Calculated properties

baddeleyite-type hafnium dioxide, complex of Ca on the Hf site and Zr on the Hf site, charge -1, spin 1/2, about C1 symmetry, nucleus: O with 1 O at 2.13 Å and 4 Hf at 2.21 to 2.34 Å, 2.13 Å from the atom with the most spin by r2SCAN on HSE06 geometries (remark: this charge is never the stable one) -> CQ(¹⁷O) -5.53 MHz, net spin within the atom's Voronoi cell 0.348 electrons
baddeleyite (zirconium oxide), complex of Al on the Zr site and Ta on the Zr site, charge -1, spin 1/2, about C1 symmetry, nucleus: O with 1 Ta at 2.02 Å and 2 Zr at 2.08 to 2.11 Å, 2.02 Å from the atom with the most spin by r2SCAN on HSE06 geometries -> CQ(¹⁷O) 2.40 MHz, net spin within the atom's Voronoi cell 0.044 electrons
alpha-aluminium oxide (R-3c), complex of F on the O site and N on the O site, charge -1, spin 1/2, about C1 symmetry, nucleus: O with 4 Al at 1.86 to 1.90 Å, 1.87 Å from the atom with the most spin by PBEsol on HSE06 geometries (remark: this charge is never the stable one; the sign means little, as η is near 1) -> CQ(¹⁷O) -1.68 MHz
hafnium zirconate (HfZrO4) (Pc), Mn on the Hf site, polar orthorhombic phase, Hf and Zr in alternate (001) planes, charge -1, spin 2, about C1 symmetry, nucleus: O with 1 Mn at 1.93 Å, 1 Hf at 2.14 Å and 1 Zr at 2.19 Å, 1.93 Å from the atom with the most spin by r2SCAN on HSE06 geometries -> CQ(¹⁷O) -3.58 MHz, net spin within the atom's Voronoi cell 0.014 electrons